Calculated properties

An In atom (bonded to 6 O at 2.09 to 2.47 Å) in amorphous InGaZnO_x (In/Ga/Zn molar ratio 10/1/1) (defect-free, quenched sample 2) was studied in r2SCAN with semicore states (remark: such values missed their lab check, which had only other elements; a learned potential made the glass), where its quadrupole coupling C_Q of ¹¹⁵In equals -188 MHz. Within r2SCAN+rVV10, a substrate-free film of 10 cation layers cut parallel to (11-20) from a wurtzite-type GaN crystal (P63mc) (with 4 H2O taken up on each face per 29 Å² cell) (remark: not checked against measurements) is found to have an effective coordination number in cation layer 1 (counted from the surface, mean of both faces) of 3.9, an effective coordination number in cation layer 2 (counted from the surface, mean of both faces) of 4.0, an effective coordination number in cation layer 3 (counted from the surface, mean of both faces) of 4.0, an effective coordination number in cation layer 4 (counted from the surface, mean of both faces) of 4.0 and an effective coordination number in cation layer 5 (counted from the surface, mean of both faces) of 4.0. Si-O bond breaking by H2O in the water-solvated Si(OH)2F-OSi(OH)3 cluster model of SiO2 (3 further explicit waters, in pure water, associative path) was studied in DLPNO-CCSD(T)/CBS//B3LYP-D4 plus ωB97M-V/SMD solvation (remark: this method missed its lab check), where its Gibbs energy of the product complex relative to the separated reactants (25 °C) equals 21.3 kJ/mol. gaseous B(vinyl)2 (name: divinylboron) was studied in ωB97M-V//ωB97X-D3(BJ), where its change in the cation's energy on relaxing from the neutral's geometry equals -0.19 eV and its change in the anion's energy on relaxing from the neutral's geometry equals -0.35 eV. Within RPBE-D3//r2SCAN+rVV10, HNEtMe adsorbed on amorphous Al2O3 with 7.2 OH per nm² (coverage 0.90 per nm², intact) (remark: not checked against measurements; one small patch, and a learned potential made the glass; the surface is metastable, as it has a lower form) is found to have an adsorption energy (negative if bound) of -1.41 eV. Within DFT (r2SCAN), an O atom (bonded to 1 In and 3 Zn; 3.10 Å from the defect) at interstitial H (charge -1; as H on metal; nearest metals Zn at 1.6 Å, Zn at 1.8 Å, In at 2.7 Å, In at 2.7 Å and Zn at 3.2 Å) in a-InGaZnO4 (remark: not checked against measurements; a learned potential made the glass; usually not the lowest form at this charge; includes a lasting rearrangement of the glass; without the cell's charged background, about 0.2 eV higher per unit of positive charge; with the core hole its sign may differ) is found to have an initial-state O 1s binding-energy shift (relative to its element's mean in the defect-free film) of -0.12 eV and an initial-state O 1s binding-energy shift (relative to the same atom without the defect) of -0.14 eV. dissociative ionization of gas-phase InHI2 by electron impact to give InHI⁺ + I + 2e⁻ was studied in r2SCAN-D4//ωB97X-D3(BJ) (remark: not checked against measurements), where its thermochemical threshold energy at 0 K equals 9.91 eV. the gas-phase dissociative ionization e⁻ + MoCp2(OH) → MoCp2⁺ + OH + 2 e⁻ was studied in r2SCAN-D4//ωB97X-D3(BJ) (remark: not checked against measurements), where its thermochemical threshold energy at 0 K equals 9.02 eV. Within rev-vdW-DF2, Ru in place of one Co atom 3.8 Å below the Si-terminated CoSi2(111) surface (remark: this method missed its lab check on pure metals; the thin clean slab is slightly more stable with its upper planes slid; a whole plane shifted sideways, so it may depend on the slab's size) is found to have a substitution energy (Ru taken from solid Ru, Co returned to ferromagnetic solid Co) of 0.84 eV. Within dielectric-dependent range-separated hybrid r2SCAN, Mo on S's site in free-standing monolayer MoS2 (2H) under 4% biaxial tension (remark: such values missed their lab check) is found to have a transition level above valence band (+1/0) of 0.21 eV, a transition level below conduction band (+1/0) of 1.55 eV, a transition level relative to the vacuum level (+1/0) of -6.16 eV, a transition level above valence band (0/-1) of 1.33 eV, a transition level below conduction band (0/-1) of 0.43 eV and a transition level relative to the vacuum level (0/-1) of -5.03 eV. an isolated neutral N–In atom pair (lowest electronic state found, head-on collision, by centre-of-mass energy) was studied in scalar-relativistic Hartree-Fock (remark: not checked against measurements), where its distance of closest approach (at 1000 eV) equals 0.4449 Å and its distance of closest approach (at 3000 eV) equals 0.2855 Å. the vapor-phase elimination of atomic I from AsH2I to give AsH2 was studied in PBE0-D3(BJ)//ωB97X-D3(BJ) (remark: not checked against measurements), where its bond dissociation energy at 0 K equals 2.11 eV. Cu replacing Zr (Cu_Zr) in m-zirconium dioxide (charge +2, spin 3/2, about C1 symmetry, nucleus: Zr with 7 O at 2.04 to 2.36 Å, 2.36 Å from the atom with the most spin) was studied in PBEsol on HSE06 geometries (remark: hardly checked against measurements for such a metal; a lower, rearranged state exists; the ground state is unsure; the isotropic part is numerically unsure by about 3 MHz; the isotropic part lacks core polarization), where its isotropic ⁹¹Zr hyperfine coupling a equals 4.55 MHz. Decohesion between adjacent (111) planes in ZrC (zirconium monocarbide) (space group Fm-3m) (cut between atomic planes 1.36 Å apart, with Zr outermost on one side and C on the other) was studied in DFT (r2SCAN) (remark: not checked against measurements; r2SCAN probably overstates the clean faces' magnetism), where its peak traction (in rigid separation) equals 66.9 GPa. the gas-phase dissociative electron attachment e⁻ + Co(CO)2(NO)(NCMe) → Co(CO)2(NO)⁻ + MeCN (NCMe: acetonitrile) was studied in ωB97M-V//ωB97X-D3(BJ) (remark: not checked against measurements; spin-contaminated), where its thermochemical threshold energy at 0 K equals -0.68 eV. the gas-phase DEA reaction TiF2Cl2 + e⁻ → TiF2Cl⁻ + Cl was studied in PBE0-D3(BJ)//ωB97X-D3(BJ) (remark: not checked against measurements; a ground state's spin is unsure), where its thermochemical threshold energy at 0 K equals 2.50 eV.